First-principles data

Formula; Functional; Remark; Result
amorphous As26Se55.5S18.5; a learned potential; -; "density 3.836 g/cm3; number of atoms per unit volume 33.37 atoms/nm³; average number of nearest neighbors per atom 2.262"
tantalum lanthanum aluminum oxide glass (La/(Ta+La+Al) = 0.32, Al/(Ta+La+Al) = 0.11); DFT (r2SCAN); a learned potential made the glass; static dielectric constant ε_0 19.1
amorphous Ge40Te49.8Se10.2; r²SCAN+D3; a learned potential made the glass; energy of formation (E_form) 0.0137 eV/atom
Se-Te-Ge-Sn glass (27 at.% Te, 24 at.% Ge and 11 at.% Sn, balance Se); r²SCAN+rVV10; a learned potential made the glass; "density 5.052 g/cm3; E 21.2 GPa; average number of nearest neighbors per atom 2.71; avg. bond length 2.596 Å; formation energy relative to the pure elements -0.139 eV/atom"